Calculated properties

With SevenNet-0 (machine-learned potential), we obtain for Al2CuPt (space group #4) (applied [100]–[010] shear of +1.2%) an energy relative to the unstrained cell of 0.196 meV/atom and a shear stress of 0.360 GPa. Calculations on CuPt-ordered In0.5Ga0.5P (biaxially strained by +3% in the (0001) plane, cell otherwise fixed) with MACE-MPA-0 (machine-learned potential) yield an energy relative to the unstrained cell of 20.30 meV/atom and a mean in-plane stress, positive in tension of 4.279 GPa. Calculations on NbLi3S4 (space group #215) (+0.75% biaxial strain parallel to (001)) with PET-OMat-S (machine-learned potential) yield an energy relative to the unstrained cell of 0.311 meV/atom and a mean in-plane stress, positive in tension of 0.231 GPa. With GGA-PBE, we obtain for ordered Ta0.75Nb0.25As0.75P0.25 (space group #5) (+2.4% biaxial strain parallel to (001)) an energy relative to the unstrained cell of 23.21 meV/atom and a mean in-plane stress, positive in tension of 8.642 GPa. With MACE-MPA-0 (machine-learned potential), we obtain for BaCo2CN (space group Fmmm) (+1.5% biaxial strain in the (001) plane) an energy relative to the unstrained cell of 7.217 meV/atom and a mean in-plane stress, positive in tension of 4.423 GPa. With DFT-LDA, we obtain for ordered InP0.5As0.5 (space group #115) (+1% biaxial strain parallel to (001)) an energy relative to the unstrained cell of 1.331 meV/atom and a mean in-plane stress, positive in tension of 0.767 GPa. With PET-OMAD-S+D3(BJ) (machine-learned potential), we obtain for HfSnSSe3 (space group P3m1) (+1.5% biaxial strain in the (0001) plane) an energy relative to the unstrained cell of 3.960 meV/atom and a mean in-plane stress, positive in tension of 1.824 GPa. Calculations on AlScLa2O6 (space group #87) (uniaxially strained by +2% along [100]) with MACE-MPA-0 (machine-learned potential) yield an energy relative to the unstrained cell of 3.285 meV/atom and a uniaxial stress, positive in tension of 4.280 GPa. Calculations on Ir3Ge7 (space group #229) (uniaxially strained by +0.5% along [001]) with PET-MAD-S 1.6 (machine-learned potential) yield an energy relative to the unstrained cell of 0.270 meV/atom and a uniaxial stress, positive in tension of 0.975 GPa. With PET-MAD-S 1.6 (machine-learned potential), we obtain for CsCl-type ZnY (biaxially strained by +2% in the (111) plane, cell otherwise fixed) an energy relative to the unstrained cell of 8.602 meV/atom and a mean in-plane stress, positive in tension of 2.903 GPa. Calculations on ordered Ba0.5Sr0.5Sn0.75Si1.25 (space group #8) (-1% biaxial strain parallel to (001)) with MACE-MPA-0 (machine-learned potential) yield an energy relative to the unstrained cell of 2.101 meV/atom and a mean in-plane stress, positive in tension of -1.220 GPa. Calculations on GaIn3O6 (space group Pm) (+3% uniaxial strain along [100]) with PET-OMat-S (machine-learned potential) yield an energy relative to the unstrained cell of 5.362 meV/atom and a uniaxial stress, positive in tension of 4.380 GPa. Calculations on WTeO6 (space group #148) (+1% biaxial strain parallel to (0001)) with GGA-PBE yield an energy relative to the unstrained cell of 0.500 meV/atom and a mean in-plane stress, positive in tension of 1.023 GPa. With SevenNet-l3i5+D3(BJ) (machine-learned potential), we obtain for ordered Hf0.25Ti0.75O2 (space group #65) (biaxially strained by +3% in the (100) plane, cell otherwise fixed) an energy relative to the unstrained cell of 34.14 meV/atom and a mean in-plane stress, positive in tension of 15.36 GPa. Calculations on ZnK3H5 (space group #140) (biaxially strained by +1.5% in the (001) plane, cell otherwise fixed) with PET-MAD-S 1.6 (machine-learned potential) yield an energy relative to the unstrained cell of 0.922 meV/atom and a mean in-plane stress, positive in tension of 0.557 GPa. Calculations on Ruddlesden-Popper Mo2Sr3O7 (space group #139) (-2% biaxial strain parallel to (001)) with PET-OMAD-S (machine-learned potential) yield an energy relative to the unstrained cell of 10.91 meV/atom and a mean in-plane stress, positive in tension of -6.838 GPa. With Stillinger-Weber (force field), we obtain for a sheet of MoSSe (-0.8% uniaxial strain in its plane, at right angles to a shortest lattice vector) an energy relative to the unstrained cell of 0.583 meV/atom and a uniaxial stress, positive in tension of -0.775 N/m. With MACE-MPA-0 (machine-learned potential), we obtain for PtTiSi (space group #62) (biaxially strained by +3% in the (001) plane, cell otherwise fixed) an energy relative to the unstrained cell of 30.81 meV/atom and a mean in-plane stress, positive in tension of 10.01 GPa. Calculations on ZnHgCdS3 (space group #156) (-3.6% biaxial strain parallel to (0001)) with GGA-PBEsol yield an energy relative to the unstrained cell of 20.39 meV/atom and a mean in-plane stress, positive in tension of -3.846 GPa. Calculations on TiBaTe2H2 (space group #25) (+0.75% biaxial strain parallel to (100)) with GGA-PBE yield an energy relative to the unstrained cell of 0.866 meV/atom and a mean in-plane stress, positive in tension of 0.955 GPa. With GGA-PBE, we obtain for AgYGe (space group #189) (uniaxially strained by -1% along [11-20]) an energy relative to the unstrained cell of 0.741 meV/atom and a uniaxial stress, positive in tension of -1.234 GPa. With PET-OMAD-S (machine-learned potential), we obtain for Nb3B4 (space group #71) (-2% biaxial strain parallel to (001)) an energy relative to the unstrained cell of 14.14 meV/atom and a mean in-plane stress, positive in tension of -11.35 GPa. With PET-OMat-S (machine-learned potential), we obtain for Co4V3TiSi4 (space group #6) (uniaxially strained by -1.6% along [100]) an energy relative to the unstrained cell of 2.004 meV/atom and a uniaxial stress, positive in tension of -3.228 GPa. With GGA-PBEsol, we obtain for Sn2NiCu5 (space group #38) (-3% biaxial strain parallel to (010)) (remark: doubtful) an energy relative to the unstrained cell of 11.34 meV/atom.